NiPdCo, (112̄0) surface slab, thickness ≈ 8 Å by r2SCAN -> work function 4.42 eV
Ru, (111) surface slab, thickness ≈ 13 Å by LDA -> work function 5.39 eV
CoCu (P-6m2), (11-20) surface, 7.4 Å film by PBEsol -> work function 4.50 eV
BN, oxygen substitutional on nitrogen in a sheet, 1 out of 16 by PBE (remark: doubtful) -> work function 1.38 eV
NaCl-type YSb(001) surface, thickness t = 15.3 Å by PBE -> work function 3.94 eV
MoIr3 (Pm-3m), (111) surface, 6.7 Å film by PBEsol -> work function 5.41 eV
L12 FeNi₃(111) surface (Pm3̄m), thickness t = 6.1 Å by PBE -> work function 5.02 eV
VS2 (P-3m1), sheet, 4 layers by PBE+D3(BJ) -> work function 5.53 eV